[r²SCAN] La3Nb8O24 in #12, (20-1) surface, outermost layer half a plane of La2O2, subsurface 2 O: surface energy = 1.2 J/m²
[r²SCAN+rVV10] C8H10K2N2Zn in #15, (100) surface, outermost layer half a plane of K, subsurface H: surface energy = 0.2 J/m²
[r²SCAN] ScAl3C3 in #194, (10-12) surface, outermost layer half a plane of C, subsurface Al: surface energy = 2.3 J/m²
[r²SCAN] BaPd2Si2 in Cmcm, (110) surface, ending in 2 Si over BaPd2: surface energy = 1.1 J/m²
[r²SCAN+rVV10] HIO3 in #19, (101) surface, outermost layer O, subsurface O: surface energy = 0.3 J/m²
[r²SCAN] NiRhAs in #129, (111) surface, outermost layer As, subsurface Rh: surface energy = 1.4 J/m²
[r²SCAN+rVV10] SrZnBi2 in #139, (101) surface, outermost layer half a plane of Bi, subsurface Bi and Zn: surface energy = 0.6 J/m²
[r²SCAN] LaMn2Si2B in #123, (101) surface, outermost layer half a plane of MnB, subsurface Si: surface energy = 1.6 J/m²
[r²SCAN+rVV10] Ag2HgSnSe2S2 in #5, (100) surface, outermost layer Ag, subsurface Se: surface energy = 0.3 J/m²
[r²SCAN] Y3Cu2 in #65, (001) surface, outermost layer half a plane of Y, subsurface YCu2: surface energy = 1.3 J/m²
[r²SCAN] MgCrO4 in C2/m, (110) surface, ending in half a plane of O over half a plane of O and Cr: surface energy = 0.4 J/m²
[r²SCAN] Mg2B2O5 in #2, (10-1) surface, outermost layer O, subsurface Mg: surface energy = 0.8 J/m²
[r²SCAN] LaF3 in #185, (10-10) surface, outermost layer F, subsurface LaF, F and LaF3: surface energy = 0.8 J/m²
[r²SCAN+rVV10] hexagonal antiperovskite Ba3SbN in #194, (10-11) surface, outermost layer half a plane of N, subsurface 2 Ba: surface energy = 0.8 J/m²
[r²SCAN+rVV10] zinc-blende CdSe in F-43m, (110) surface, ending in CdSe over CdSe: surface energy = 0.5 J/m²
[r²SCAN] DyNiBi in #216, (110) surface, outermost layer DyNiBi, subsurface DyNiBi: surface energy = 1.2 J/m²
[r²SCAN] Sc5In2Te2 in Cmce, (100) surface, ending in Te over 2 Sc: surface energy = 0.5 J/m²
[r²SCAN+rVV10] Mg(H2SO4)2(HSO4)2 in #14, (001) surface, outermost layer O, subsurface HO (out of HO2), H (out of HO2), O, O, half a plane of S, HO, 2 O (out of HO2), O (out of HO2) and Mg: surface energy = 0.4 J/m²
[r²SCAN] Ag5(PO4)Te in P4/nmm, (001) surface, ending in Te over 4 Ag: surface energy = 0.3 J/m²
[r²SCAN+U] Ba2CrNbO6 in #194, (10-10) surface, outermost layer half a plane of O, subsurface Ba3Nb2O2: surface energy = 1.4 J/m²
[r²SCAN+rVV10] Bi2In2Te5 in P-3m1, (10-11) surface, ending in Te over Te, Bi, In and Te: surface energy = 0.5 J/m²
[r²SCAN] wurtzite BeO, (10-10) surface, outermost layer BeO, subsurface BeO: surface energy = 1.6 J/m²
[r²SCAN+rVV10] Mn3Sb4(N2H4)2(OH)2S8 in P-1, (100) surface, ending in SbH2S over H: surface energy = 0.2 J/m²
[r²SCAN+rVV10] Sc4Bi3Te in #65, (201) surface, outermost layer Sc4Bi3Te, subsurface Sc4Bi3Te: surface energy = 0.6 J/m²
[r²SCAN] YBiO4 in C2/c, (010) surface, ending in 2 O over Y: surface energy = 1.0 J/m²
[r²SCAN] Al2HfO5 in #63, (100) surface, outermost layer Al2HfO5, subsurface Al2HfO5: surface energy = 1.4 J/m²
[r²SCAN] Bi2(SO4)(TeO3)2 in C2/c, (310) surface, ending in Bi over BiO: surface energy = 0.3 J/m²
[r²SCAN] NiAs-type FeSb, (0001) surface, outermost layer half a plane of Fe, subsurface Sb: surface energy = 1.2 J/m²
[r²SCAN] AgScCr2O8·2H2O in #2, (001) surface, outermost layer half a plane of Ag, subsurface O: surface energy = 0.4 J/m²
[r²SCAN] Sr3Ru2O7 in Ccce, (010) surface, ending in O over Sr: surface energy = 0.7 J/m²
[r²SCAN+rVV10] InTeS in #14, (010) surface, outermost layer InTe, subsurface 2 S: surface energy = 0.3 J/m²
[r²SCAN] BaV2O6 in #12, (20-1) surface, outermost layer O, subsurface V: surface energy = 0.3 J/m²